First-principles data

Q: What does LAK on r2SCAN geometries give for an O atom (bonded to 1 In, 2 Ga and 1 Zn; 2.79 Å from the defect) at an O vacancy with one H 4.4 Å away (charge +1; as H on metal; the missing O was bonded to 2 Ga and 1 Zn; the metals nearest to the vacant site are Ga at 1.8 Å, Ga at 2.0 Å, Zn at 2.7 Å, Zn at 2.9 Å and Zn at 3.2 Å) in InGaZnO$_{4}$ (amorphous, quench rate = 3 K/ps) (remark: such values missed their lab check; a learned potential made the glass)?
A: The nuclear quadrupole coupling constant C_Q of ¹⁷O is 2.10 MHz.

Task: estimate the HSE06 on r2SCAN geometries result for an O atom (bonded to 1 In and 3 Zn at 1.93 to 2.10 Å) in a-InZnO (In:Zn = 1:5) (defect-free, quenched sample 6) (remark: such values missed their lab check; a learned potential made the glass).
Answer: nuclear quadrupole coupling constant C_Q of ¹⁷O 2.66 MHz

Task: estimate the r²SCAN result for an O atom (bonded to 3 Ga; 3.43 Å from the defect) at an O vacancy (charge 0; the missing O was bonded to 2 Ga and 1 Zn; nearest metals Ga at 1.5 Å, Ga at 1.6 Å, Zn at 2.7 Å, Ga at 3.0 Å and Ga at 3.5 Å) in amorphous 1:4:1 indium-gallium-zinc oxide (remark: such values missed their lab check; a learned potential made the glass).
Answer: nuclear quadrupole coupling constant C_Q of ¹⁷O 6.09 MHz and EFG tensor asymmetry 0.28

Q: What does r²SCAN give for an O atom (bonded to 3 Ga; 3.54 Å from the defect) at interstitial H (charge -1; as a hydroxyl; nearest metals Ga at 2.5 Å, Ga at 2.5 Å, Ga at 2.7 Å, Ga at 3.2 Å and Ga at 3.2 Å) in amorphous Ga2O3 (remark: such values missed their lab check; a learned potential made the glass; metals trap two of the electrons)?
A: The nuclear quadrupole coupling constant C_Q of ¹⁷O is 5.55 MHz and the EFG tensor asymmetry is 0.20.

Task: estimate the r²SCAN result for an O atom (bonded to 1 In, 2 Ga and 1 Zn; 3.33 Å from the defect) at interstitial H (charge +1; as a hydroxyl; nearest metals Ga at 2.4 Å, Zn at 2.5 Å, Ga at 2.8 Å, Zn at 2.9 Å and Ga at 3.1 Å) in amorphous 3:2:1 indium-gallium-zinc oxide (remark: such values missed their lab check; a learned potential made the glass).
Answer: nuclear quadrupole coupling constant C_Q of ¹⁷O -2.19 MHz and EFG tensor asymmetry 0.68

Q: What does r²SCAN give for an O atom (bonded to 3 In; 3.08 Å from the defect) at interstitial H (charge -1; as H on metal; nearest metals In at 1.8 Å, In at 2.0 Å, Ga at 2.9 Å, In at 3.1 Å and In at 3.3 Å) in amorphous In-Ga oxide (In:Ga = 3:1) (remark: such values missed their lab check; a learned potential made the glass; usually not the lowest form at this charge)?
A: The nuclear quadrupole coupling constant C_Q of ¹⁷O is 5.23 MHz and the EFG tensor asymmetry is 0.30.

Task: estimate the LAK on r2SCAN geometries result for an O atom (bonded to 1 In and 3 Zn; 3.43 Å from the defect) at an O vacancy (charge 0; the missing O was bonded to 1 In, 1 Ga and 2 Zn; nearest metals In at 1.6 Å, Ga at 1.9 Å, Zn at 2.1 Å, Zn at 2.1 Å and Zn at 3.5 Å) in amorphous 1:3:6 indium-gallium-zinc oxide (remark: such values missed their lab check; a learned potential made the glass).
Answer: nuclear quadrupole coupling constant C_Q of ¹⁷O 1.95 MHz

Q: What does r²SCAN give for an O atom (bonded to 1 Ga and 2 Zn; 3.09 Å from the defect) at an O vacancy (charge +2; the missing O was bonded to 2 Ga and 1 Zn; nearest metals Ga at 2.0 Å, Ga at 2.1 Å, Zn at 2.5 Å, Ga at 3.3 Å and Ga at 3.4 Å) in a-GaZnO (Ga:Zn = 1:1) (remark: such values missed their lab check; a learned potential made the glass)?
A: The nuclear quadrupole coupling constant C_Q of ¹⁷O is -2.59 MHz and the EFG tensor asymmetry is 0.44.

Task: estimate the r²SCAN result for an O atom (bonded to 3 In at 1.99 to 2.13 Å) in amorphous In-Ga-Zn oxide (In:Ga:Zn = 3:1:1) (defect-free, quenched sample 6) (remark: such values missed their lab check; a learned potential made the glass; the sign means little, as η is near 1).
Answer: nuclear quadrupole coupling constant C_Q of ¹⁷O 4.62 MHz and EFG tensor asymmetry 0.97

Task: estimate the HSE06 on r2SCAN geometries result for an O atom (bonded to 2 In and 1 Ga; 3.89 Å from the defect) at interstitial H (charge -1; as a hydroxyl; nearest metals Ga at 2.3 Å, Ga at 2.4 Å, In at 2.7 Å, In at 2.8 Å and In at 3.0 Å) in amorphous 2:3:1 indium-gallium-zinc oxide (remark: such values missed their lab check; a learned potential made the glass; metals trap two of the electrons, and in HSE06 such forms are almost never as stable as charge +1; includes a lasting rearrangement of the glass).
Answer: nuclear quadrupole coupling constant C_Q of ¹⁷O 3.70 MHz

Q: What does HSE06 on r2SCAN geometries give for an O atom (bonded to 1 In and 3 Zn at 1.96 to 2.03 Å) in a-InZnO (In:Zn = 5:1) (defect-free, quenched sample 6) (remark: such values missed their lab check; a learned potential made the glass)?
A: The nuclear quadrupole coupling constant C_Q of ¹⁷O is 2.92 MHz.

Task: estimate the HSE06 on r2SCAN geometries result for an O atom (bonded to 1 Ga and 3 Zn; 3.59 Å from the defect) at an O vacancy holding two H (charge +2; as one H on metal and a hydroxyl; the missing O was bonded to 3 In and 1 Zn; nearest metals In at 2.1 Å, In at 2.1 Å, Zn at 2.5 Å, In at 2.6 Å and Zn at 3.2 Å) in amorphous 2:1:3 indium-gallium-zinc oxide (remark: such values missed their lab check; a learned potential made the glass).
Answer: nuclear quadrupole coupling constant C_Q of ¹⁷O -3.21 MHz

Q: What does HSE06 on r2SCAN geometries give for an O atom (bonded to 2 Ga; 3.06 Å from the defect) at interstitial H (charge -1; as H on metal; nearest metals Ga at 1.7 Å, Ga at 1.8 Å, Ga at 2.8 Å, Ga at 3.0 Å and Ga at 3.6 Å) in a-GaZnO (Ga:Zn = 5:1) (remark: such values missed their lab check; a learned potential made the glass; usually not the lowest form at this charge; includes a lasting rearrangement of the glass; the sign means little, as η is near 1)?
A: The nuclear quadrupole coupling constant C_Q of ¹⁷O is -4.70 MHz.

Q: What does r²SCAN give for an O atom (bonded to 1 In and 2 Zn; to 2 In and 2 Zn without the defect; 3.46 Å from the defect) at an O vacancy (charge +2; the missing O was bonded to 4 In; nearest metals In at 2.0 Å, In at 2.3 Å, In at 2.5 Å, In at 2.6 Å and In at 3.1 Å) in amorphous In-Ga-Zn oxide (In:Ga:Zn = 4:1:1) (remark: such values missed their lab check; a learned potential made the glass; includes a lasting rearrangement of the glass)?
A: The nuclear quadrupole coupling constant C_Q of ¹⁷O is 4.80 MHz and the EFG tensor asymmetry is 0.48.

Q: What does HSE06 on r2SCAN geometries give for an O atom (bonded to 3 Ga; 2.34 Å from the defect) at an O vacancy with one H 3.2 Å away (charge -1; as H on metal; the missing O was bonded to 1 In and 2 Ga; the metals nearest to the vacant site are In at 1.7 Å, Ga at 1.7 Å, Ga at 2.2 Å, Ga at 2.6 Å and Ga at 3.5 Å) in a-InGaO (In:Ga = 1:1) (remark: such values missed their lab check; a learned potential made the glass; metals trap two of the electrons, and in HSE06 such forms are almost never as stable as charge +1; includes a lasting rearrangement of the glass)?
A: The nuclear quadrupole coupling constant C_Q of ¹⁷O is 6.12 MHz.

Q: What does r²SCAN give for an O atom (bonded to 3 In and 1 Zn; 2.91 Å from the defect) at an O vacancy holding two H (charge 0; as two H on metals; the missing O was bonded to 1 In and 2 Zn; nearest metals Zn at 1.9 Å, In at 2.1 Å, Zn at 2.1 Å, Zn at 2.8 Å and Zn at 3.0 Å) in amorphous In-Ga-Zn oxide (In:Ga:Zn = 5:1:6) (remark: such values missed their lab check; a learned potential made the glass; includes a lasting rearrangement of the glass)?
A: The nuclear quadrupole coupling constant C_Q of ¹⁷O is 1.38 MHz and the EFG tensor asymmetry is 0.59.